DFT results

DFT (r2SCAN) run on WZrMgO6 (P42nm) finished: Mg root mean square displacement (1D RMSD) at 0 K = 0.051 angstrom, Zr root mean square displacement (1D RMSD) at 0 K = 0.037 angstrom, W root mean square displacement (1D RMSD) at 0 K = 0.028 angstrom, O root mean square displacement (1D RMSD) at 0 K = 0.054 angstrom
DFT (r2SCAN) run on NiYSi (Pnma) finished: Y root mean square displacement (1D RMSD) at 0 K = 0.038 angstrom, Ni root mean square displacement (1D RMSD) at 0 K = 0.046 angstrom, Si root mean square displacement (1D RMSD) at 0 K = 0.050 angstrom
DFT (r2SCAN) run on CuCaSeF (P4/nmm) finished: Ca root mean square displacement (1D RMSD) at 0 K = 0.051 angstrom, Cu root mean square displacement (1D RMSD) at 0 K = 0.057 angstrom, Se root mean square displacement (1D RMSD) at 0 K = 0.043 angstrom, F root mean square displacement (1D RMSD) at 0 K = 0.061 angstrom
DFT (r2SCAN) run on CsSbP2O8 (P-3) finished: Cs root mean square displacement (1D RMSD) at 0 K = 0.049 angstrom, Sb root mean square displacement (1D RMSD) at 0 K = 0.032 angstrom, P root mean square displacement (1D RMSD) at 0 K = 0.040 angstrom, O root mean square displacement (1D RMSD) at 0 K = 0.060 angstrom
DFT (r2SCAN) run on Os2USi2 (I4/mmm) finished: U root mean square displacement (1D RMSD) at 0 K = 0.029 angstrom, Os root mean square displacement (1D RMSD) at 0 K = 0.027 angstrom, Si root mean square displacement (1D RMSD) at 0 K = 0.043 angstrom
DFT (r2SCAN) run on pyrite-type zinc diselenide (Pa-3) finished: Zn root mean square displacement (1D RMSD) at 0 K = 0.055 angstrom, Se root mean square displacement (1D RMSD) at 0 K = 0.042 angstrom
DFT (r2SCAN) run on NiHoSb (F-43m) finished: Ho root mean square displacement (1D RMSD) at 0 K = 0.031 angstrom, Ni root mean square displacement (1D RMSD) at 0 K = 0.044 angstrom, Sb root mean square displacement (1D RMSD) at 0 K = 0.033 angstrom
DFT (r2SCAN) run on AlNaSi3O8 (P-1) finished: Na root mean square displacement (1D RMSD) at 0 K = 0.080 angstrom, Al root mean square displacement (1D RMSD) at 0 K = 0.045 angstrom, Si root mean square displacement (1D RMSD) at 0 K = 0.042 angstrom, O root mean square displacement (1D RMSD) at 0 K = 0.061 angstrom